formula & case & theory & remark & result \\
\hline
the reaction Al(C2H5)F* → Al(C2H5)* + F* on Al-terminated Al3Ti(110) & - & r2SCAN+rVV10//rev-vdW-DF2 & the same calculation in rev-vdW-DF2 missed its lab check & forward barrier E_a,fwd, referenced to the adsorbed reactant 0.60 eV \\
the reaction CH3CH2CH2CH* → CH3CH2CH2C* + H* on Rh(111) & - & RPBE//rev-vdW-DF2 & - & forward barrier E_a,fwd, referenced to the adsorbed reactant 0.02 eV \\
surface reaction NH3_ads → NH2_ads + H_ads on Mo(110) with 8.9 × 10¹⁴ cm⁻² of preadsorbed Cl & surface cell area 1.12 nm² & RPBE//rev-vdW-DF2 & the layer rearranges into a higher form than its reference, and a lower one may exist; the barrier may be too high, as the path starts above the reactants' lowest state; the reactant is unbound in this method, so this means little & forward barrier E_a,fwd, referenced to the adsorbed reactant 1.47 eV \\
decomposition AlClF* → AlCl* + F* over Al-terminated γ-TiAl(110) & - & RPBE//rev-vdW-DF2 & - & forward barrier E_a,fwd, referenced to the adsorbed reactant 0.52 eV \\
the reaction CH2NC* → CHNC* + H* on Ru(0001) & - & r2SCAN+rVV10//rev-vdW-DF2 & the same calculation in rev-vdW-DF2 missed its lab check & forward barrier E_a,fwd, referenced to the adsorbed reactant 0.31 eV \\
*CH2NC decomposition to *CH2 + *CN over the Ni/Si-terminated (010) facet of NiSi (lattice constants b < a < c) & - & r2SCAN+rVV10//rev-vdW-DF2 & the same calculation in rev-vdW-DF2 missed its lab check & forward barrier E_a,fwd, referenced to the adsorbed reactant 1.15 eV \\
*SiH3I → *SiH3 + *I on Mo3Si(110) (Si-terminated) & - & rev-vdW-DF2 & this method missed its lab check; it probably has a faster way to split & forward barrier E_a,fwd, referenced to the adsorbed reactant 0.05 eV; energy of the activated complex relative to the reactant in the gas phase -1.67 eV \\
the reaction cyclo[CCHCHCHCHCH]* → CHCHCHCHCHC* on N/Ti-terminated TiN(100) & - & r2SCAN+rVV10//rev-vdW-DF2 & the same calculation in rev-vdW-DF2 missed its lab check & forward barrier E_a,fwd, referenced to the adsorbed reactant 2.22 eV \\